{"formula": "trigonal ordered Nb₀.₅Ta₀.₅SSe", "sg": "P3m1", "case": "+1.5% isotropic strain within the (0001) plane", "xc": "PBE+D3(BJ)", "cell length a [Å]": 3.413, "cell length c [Å]": 12.18, "density ρ [g/cc]": 6.705, "average nearest-neighbor distance ⟨d_NN⟩ [Å]": 2.517, "shortest S–neighbor distance in the first coordination shell [Å]": 2.463, "longest S–X distance (X = first-shell neighbor) [Å]": 2.472}
{"formula": "marcasite-type RuAs2", "sg": "Pnnm", "case": "-1.5% uniaxial strain along [010]", "xc": "PBE+SOC", "calculated smallest valence-to-conduction band gap at the same k-point [eV]": 0.770}
{"formula": "orthorhombic SnPbSi₂O₈", "sg": "Pmmm", "xc": "MACE-MPA-0 (machine-learned potential)", "lowest q = 0 optical phonon frequency ν_opt (minus sign if imaginary) [cm⁻¹]": 91.08}
{"formula": "MnBi₂Se₂Te₂", "case": "atomically thin sheet", "xc": "r2SCAN", "E_vac − E_VBM [eV]": 5.54}
{"formula": "trigonal ordered ZnS₀.₇₅Se₀.₂₅", "sg": "P3m1", "case": "sheared by +2.4% between the [0001] and [11̄00] axes", "xc": "PBE", "strain-induced change in total energy [meV atom⁻¹]": 1.014, "τ_shear [GPa]": 0.647}
{"formula": "rhombohedral Ni₃SnPbS₂", "sg": "R3̄m", "case": "+2% isotropic strain within the (0001) plane", "xc": "PBE", "out-of-plane strain ε_⊥ for the (0001) orientation [%]": -2.139}
{"formula": "orthorhombic PtCuAl", "sg": "Imma", "xc": "PBEsol", "mean atomic volume [A^3/atom]": 14.4}
{"formula": "cubic C", "sg": "Fd3̄m", "xc": "LDA", "K_0 [GPa]": 466, "experimental value": "bulk modulus = 420 GPa (diamond, single crystal)"}